| Compound | Space group | Method | Remark | Formation energy [eV atom⁻¹] | lab value |
|---|---|---|---|---|---|
| CN2NbW2 | #8 | DFT (PBEsol) | - | -0.69 | - |
| TiIrO4 | Cmmm | DFT (r2SCAN) | - | -2.07 | - |
| monoclinic gallium(III) sulfide | - | DFT (PBE) | - | -0.67 | formation enthalpy -122.8 kcal/mol (298 K) |
| β-HgS | F-43m | DFT (PBEsol) | doubtful | -0.22 | formation enthalpy -53.6 kJ/mol (black, cubic) |